Simulation summary

[RPBE at r²SCAN's lattice] cuprite Cu2O, N-for-O substitution paired with a N-for-O substitution (NO–NO), charge -1, D2d symmetry: ⟨d(N–Cu)⟩ over 4 neighbours of the defect's second N atom = 1.801 Å, mean separation of one of the defect's two nitrogen atoms from 4 neighbouring copper atoms = 1.801 Å